DFT results

formula & symmetry & functional & remark & ΔE$_f$ [eV/atom] \\
\hline
Ag$_3$Cu$_2$ & I4/mmm & HSE06 & doubtful: it includes the strain energy of another functional's geometry & 0.0 \\
AuPt$_2$Sr$_6$ & P$\bar{3}$1m & r²SCAN & - & -0.7 \\